Formula & Symmetry & Functional & Computed bandgap [eV] \\
\hline
Pd5Zn6 & Immm & r2SCAN meta-GGA & 0.00 \\